Calculated properties

When the vapor-phase ligand metathesis of MoH3Cl2 with BH3 giving MoH4Cl and BH2Cl is calculated with ωB97X-D3(BJ), the entropy of reaction at 298 K and 1 bar is 14.4 J/(mol K) and the zero-point vibrational energy contribution to the heat of reaction is 0.0 kJ/mol. We ran ωB97M-V/SMD//B3LYP-D4 on the 1st TS for In-As cleavage with OH⁻(aq) as the etching species and the In(OH)2(H2O)-AsH2 cluster standing in for InAs (no further explicit waters, etchant at 1 mol/L, hydrolysis; at this point: In-O forms and In-As breaks) and found that its WBI of the In–As bond to the leaving group is 0.14, its IAO charge on the central In atom is 1.57 e, its IAO atomic charge on the departing As atom is -0.60 e and its Wiberg bond order of the In–O bond being formed is 0.28. When an AbA–BcB–CaC–BcB–AbA-stacked 5-layer MoS2 slab (stacking written from the bottom layer up, anion sites capitalized) is calculated with optB86b-vdW (remark: not checked against measurements; this method probably binds layers somewhat too strongly), the Eb per interface is 25.23 meV/Å^2. We ran r2SCAN on a Zn atom (bonded to 5 O; 2.15 Å from the defect) at an O vacancy with two H 3.6 and 3.9 Å away (charge +2; as one H on metal and a hydroxyl; the missing O was bonded to 1 In and 3 Zn; the metals nearest to the vacant site are Zn at 1.7 Å, Zn at 2.2 Å, Zn at 2.2 Å, In at 2.5 Å and Zn at 3.0 Å) in amorphous In-Ga-Zn oxide (In:Ga:Zn = 2:1:3) (remark: such values missed their lab check; a learned potential made the glass) and found that its ⁶⁷Zn quadrupolar coupling constant C_Q is -24.1 MHz and its quadrupole asymmetry parameter η is 0.76. We ran PBEsol on r2SCAN geometries on amorphous Al2SiO5 with one added Ni atom (charge +2, Fermi level at the gap centre, ⟨lowest-energy site⟩ averaged over the simulation cells) (remark: not checked against measurements; a learned potential made the glass) and found that its solution energy referenced to bulk Ni is 2.73 eV and its incorporation energy relative to an isolated Ni atom is -2.73 eV. We ran RPBE + harmonic transition-state theory on rescaled rev-vdW-DF2 geometries and vibrations on outward diffusion of O at the Ru(10-11) surface (the most weakly bound atom of an adsorbed layer of 4.5 O atoms/nm² (3 per cell), with the others left on the surface, from its most stable site up to 2.15 Å deep to that on the surface) (remark: not checked against measurements) and found that its decadic logarithm of the 200 °C rate coefficient in s⁻¹ is 10.1, its decadic logarithm of the 300 °C rate coefficient in s⁻¹ is 10.6 and its decadic logarithm of the 400 °C rate coefficient in s⁻¹ is 11.0. We ran HSE06 on the B(Si)-S(O) complex in α-quartz silicon dioxide [P3_221] (charge 0, spin 1/2, about C1 symmetry, nucleus: O with 2 Si at 1.61 to 1.62 Å, 2.93 Å from the atom with the most spin) and found that its ¹⁷O Fermi contact term is -8.35 MHz, its ¹⁷O anisotropic hfi parameter (A∥ − a)/2 is -4.74 MHz, its quadrupolar coupling constant χ of oxygen-17 is -5.01 MHz, its η is 0.19, its N↑ − N↓ in the atom's Voronoi cell is 0.028 electrons and its s-orbital spin population in the atom's PAW sphere is 0.001 electrons. When B substitutional for Si at the C11b MoSi2 (211) twin boundary (Si substitutional site, 2.0 Å off the boundary plane, 1 solute/0.85 nm²) is calculated with r2SCAN (remark: not checked against measurements), the solute segregation energy, referenced to a substitutional site in bulk MoSi2 (negative values favour segregation) is -0.28 eV. We ran optB88-vdW//rev-vdW-DF2 on the reaction Ni(dmap)2* → Ni(dmap)* + dmap* on Al/Ni-terminated NiAl(110) precovered with 11.0 H per nm² (1.64 nm² cell, dmap: 1-dimethylamino-2-propoxide) (remark: the same calculation in rev-vdW-DF2 missed its lab check on clean surfaces' barriers; the barrier may be far too high, as the path may not begin at the reactant's lowest pose; the saddle has no imaginary mode on a rigid slab; the surface itself rearranges; a lower path may have been missed; DFT didn't follow the whole path) and found that its activation barrier relative to the adsorbed reactant is 0.68 eV. When a short-circuited Hf(0001)/wurtzite Al0.75Y0.25N(0001)/Hf(0001) capacitor (8 cation layers, zigzag-chain ordered alloy, hcp Hf lattice-matched to the film, monodomain, layer 1 at the interface at the tail of P) is calculated with r2SCAN+rVV10 (remark: not checked against measurements; the electrode is strained by up to 5.0%; an interface reacted), the out-of-plane polar off-centering of cations relative to anions in cation plane 7 is 0.59 angstrom and the out-of-plane polar off-centering of cations relative to anions in cation plane 8 is 0.01 angstrom. We ran PBEsol on the band of the symmetric Mo-N stretch of NH2 bonded to two Mo (2 modes per cell) at the reacting site after the step N2H4 → NH2* + NH2* (N2H4 dissociates at its N-N bond) on bare Mo(110) (1.1 nm² cell) (remark: such values missed their lab check in r2SCAN+rVV10; the product may have lower forms) and found that its harmonic band position averaged over modes with intensities as weights is 514 cm⁻¹. When an O atom (of a hydroxyl; neighbours Zn at 1.96 Å (which has 4 O), Zn at 1.97 Å (4 O), In at 2.46 Å (5 O); H at 0.973 Å; 0.97 Å from the defect) at interstitial H (charge -1; as a hydroxyl; nearest metals Zn at 2.3 Å, Zn at 2.4 Å, Zn at 2.7 Å, In at 2.7 Å and In at 3.0 Å) in non-crystalline In-Zn oxide of metal composition In:Zn = 2:1 is calculated with HSE06 on r2SCAN geometries (remark: such values missed their lab check; a learned potential made the glass; it may ionize in a larger cell; metals trap two of the electrons, and in HSE06 such forms are almost never as stable as charge +1), the ¹⁷O QCC (C_Q) is -6.27 MHz and the quadrupole asymmetry parameter η is 0.26. We ran HISS on the Sc(Si) defect in 3C-silicon carbide [F-43m] (total magnetization (μB): 1 for q = 0, 0 for q = -1) (remark: such values missed their lab check) and found that its PL band width W(0 K) for electron capture by the 0 state is 0.45 eV. We ran r2SCAN+rVV10 on the reaction O-H* + (O)2SiH2* → (O)3SiH* + H2 (later ligand exchange; following O-H* + SiH2Cl2 → O-SiH2Cl* + HCl and then O-H* + O-SiH2Cl* → (O)2SiH2* + HCl; the grafted Si is bonded to two O of the surface) on hydroxylated α-Al2O3(0001), with 15.3 bridging OH per nm² (simulation cell of area 1.37 nm²) (remark: this method missed its lab check on barriers) and found that its Ea is 1.33 eV and its reverse activation barrier Ea,r with respect to the adsorbed products is 1.63 eV. When the reaction Hf* + F* + Hhfac(g) → Hf(hfac)* + HF(g) at a top Hf atom (originally bonded to 6 F; already out on the surface, 6.3 Å from its lattice site) on fluorinated m-HfO2(-111) with 18.3 F/nm² (with surface reconstruction, 1.31 nm² surface cell) is calculated with HSE06-D3(BJ)//r2SCAN+rVV10 (remark: not checked against measurements; the surface has many rebuilt forms, and lower ones may exist; the surface is metastable, as it has a lower form), the ΔE_uptake of the ligand is -0.32 eV. When aqueous-phase rupture of the Hf–N linkage in HfF3-NH2, a molecular model of surface-oxidised hafnium nitride, by water alone (pure-water hydrolysis, 3 explicit water molecules added) is calculated with PBE0-D3(BJ)/SMD//B3LYP-D4 (remark: this method missed its lab check; the metal has fewer neighbors than in many solids, so may react far more easily than its film; the metal may hold too few waters; ωB97M-V's barriers on metals are below measured ones), the ΔG‡ at 25 °C (maximum rise in G from the reactants or any prior minimum) is 49.9 kJ/mol and the log10(k_Eyring/s⁻¹) per bond at 25 °C in pure water is 4.1. When the etch step *HfBr3 + HBr(g) → *HfBr3-Br + H (on 1 O), where Br is shared with Hf and Hf (HBr splitting its H-Br bond; once the site has reacted with 3 HBr) on clean amorphous HfO2 surface (cell area 1.19 nm²) is calculated with r2SCAN+rVV10 (remark: not checked against measurements; one patch of a glass that a learned potential made), the adsorption energy E_ads prior to reaction, with negative values for exothermic adsorption is -0.32 eV. When Ag at the W Σ3 (111) symmetric tilt GB with [1-10] tilt axis (bcc) (W substitutional site, 2.0 Å off the boundary plane, 1 solute/0.70 nm²) is calculated with r2SCAN (remark: this method missed its lab check), the impurity segregation energy with respect to the substitutional position in bulk W (negative = attractive) is -1.09 eV. We ran transition-state theory with Eckart tunneling on PW6B95-D3(BJ)//ωB97X-D3(BJ) on the gas-phase reaction MoH2Cp2 + SiCl(OSiH3)3 → MoHCp2Cl + SiH(OSiH3)3 (second reactant: a molecular model of a chloride; surface modeled: silica) (remark: not checked against measurements; another path may be far faster) and found that its log10 k_HPL at 100 °C (k in cm³/molecule/s) is -34.7, its log10 k_HPL at 200 °C (k in cm³/molecule/s) is -30.9, its log10 k_HPL at 300 °C (k in cm³/molecule/s) is -28.3 and its log10 k_HPL at 400 °C (k in cm³/molecule/s) is -26.5. When Ti solute at the Σ3 (112)[1-10] STGB in fcc Rh (solute concentration at the boundary of 1 atom/0.71 nm²) is calculated with RPBE (remark: only its sign in r2SCAN was checked against measurements), the change in ideal work of separation per segregant atom, Rice-Wang thermodynamic model, segregant at its most favourable site on either fracture surface (negative if embrittling) is -0.19 eV. When the reaction HfBr3* + F* + HBr(g) → HfBr4* + HF(g) at the added Hf atom (originally bonded to 6 F) on HfF4(100) + 1 HfF4 unit (cell area 1.52 nm²) is calculated with rev-vdW-DF2//r2SCAN+rVV10 (remark: not checked against measurements; a state may be metastable), the ΔE_uptake of the ligand is 0.39 eV. When the band of the Si-H stretch of SiH bonded to three Si (the higher in wavenumber of 2 such; 3 modes per cell) at the reacting site after the step GaCl3(g) → GaCl2* + Cl* (at two bonded surface atoms (bare Si and bare Si)) on otherwise H-terminated Si(110) (simulation cell of 1.3 nm²) is calculated with r2SCAN+rVV10 (remark: the product may have lower forms), the mean internuclear distance r of the bonds taking part in the stretch is 1.490 angstrom and the bond-parallel Cartesian force constant k∥ between the two bonded atoms is 16.3 eV/Å². When an ordered monolayer of the alcohol C8H18O (R-OH → RO* + ½ H2, R = octyl) on bare Ni(111) (4.81 molecules per nm², 1 per cell) is calculated with rev-vdW-DF2, the number of gauche torsions along the tails, Ng is 0 per cell, the avg. no. of bonds to substrate is 3 per molecule and the mean bonding distance between oxygen in the molecule and nickel in the surface is 1.96 angstrom. We ran ωB97M-V/SMD//B3LYP-D4 on the first intermediate in the aqueous cleavage of the Si-Si bond of SiH(OSiH3)2-SiH3 (a cluster model of silicon's native oxide) by water (helped by NH3) (3 further explicit waters, etchant at 1 mol/L, associative path; at this point: adduct) and found that its Wiberg bond index (WBI) for the Si-Si bond to the departing group is 0.90, its IAO charge on the central Si atom is 1.22 e and its IAO atomic charge on the departing Si atom is 0.28 e.